Simulation summary

Within r²SCAN, Ba1 Eu2 O7 Ti2 (I4/mmm) is found to have a density of states effective mass for electrons of 4.9 mₑ, an effective DOS Nc (T = 300 K) of 2.8e+20 cm⁻³, an energy separation to the next conduction band of the same spin of 0.00 eV, a hole effective mass of 31 mₑ, a density-of-states mass md* for holes of 23 mₑ and a valence band effective density of states Nv at room temperature of 2.8e+21 cm⁻³.